Calculated properties

* Ru2Al3 in I4/mmm, Fe migration by the vacancy mechanism, on Ru's site, paired with a vacancy of Ru: r2SCAN (remark: this method missed its lab check; an upper bound) Ea for diffusion at constant cv 3.11 eV
* ZrSi2 in Cmcm, vacancy-mediated osmium diffusion, on Zr's site, paired with a vacancy of Zr, axes c < a < b: r2SCAN (remark: this method missed its lab check; an upper bound) Ea for diffusion at constant cv 3.45 eV
* TiSi in Pnma, vacancy-mediated scandium diffusion, on Ti's site, paired with a vacancy of Ti, axes b < c < a: RPBE on r²SCAN geometries (remark: the same calculation in r2SCAN missed its lab check) Ea for diffusion at constant cv 2.98 eV
* V2AlC in P63/mmc, vacancy-mediated nickel diffusion, on Al's site, paired with a vacancy of Al: PBEsol on r²SCAN geometries (remark: the same calculation in r2SCAN missed its lab check) Ea for diffusion at constant cv 0.98 eV
* NiSi in Pnma, Cd migration by the vacancy mechanism, on Si's site, paired with a vacancy of Si, axes b < a < c: RPBE on r²SCAN geometries (remark: the same calculation in r2SCAN missed its lab check; an upper bound) Ea for diffusion at constant cv 1.33 eV
* NbN in P-6m2, vacancy-mediated tin diffusion, on Nb's site, paired with a vacancy of Nb: PBEsol on r²SCAN geometries (remark: the same calculation in r2SCAN missed its lab check) Ea for diffusion at constant cv 2.90 eV
* MoSi2 in I4/mmm, vacancy-mediated rhodium diffusion, starting from Rh on Si's site and a vacancy of Si, whose lowest pair has Rh moved to Mo's site: RPBE on r²SCAN geometries (remark: the same calculation in r2SCAN missed its lab check; may not be converged with the cell's size; an upper bound) Ea for diffusion at constant cv 0.35 eV
* IrO2 in P42/mnm, vacancy-mediated lanthanum diffusion, on Ir's site, paired with a vacancy of Ir: r2SCAN (remark: this method missed its lab check; a structure wasn't relaxed in its final electronic state) Ea for diffusion at constant cv 3.51 eV
* Ta2C in P-3m1, vacancy-mediated rhenium diffusion, on Ta's site, paired with a vacancy of Ta: PBEsol on r²SCAN geometries (remark: the same calculation in r2SCAN missed its lab check; a structure wasn't relaxed in its final electronic state) Ea for diffusion at constant cv 3.89 eV
* MoC in P-6m2, vacancy-mediated silicon diffusion, on Mo's site, paired with a vacancy of Mo: optB86b-vdW on r²SCAN geometries (remark: the same calculation in r2SCAN missed its lab check) Ea for diffusion at constant cv 2.15 eV
* Ta2N in P-31m, vacancy-mediated iridium diffusion, on Ta's site, paired with a vacancy of Ta: optB86b-vdW on r²SCAN geometries (remark: the same calculation in r2SCAN missed its lab check) Ea for diffusion at constant cv 2.72 eV
* Mo3Al in Pm-3n, Nb migration by the vacancy mechanism, on Mo's site, paired with a vacancy of Mo: RPBE on r²SCAN geometries (remark: the same calculation in r2SCAN missed its lab check; an upper bound) Ea for diffusion at constant cv 3.21 eV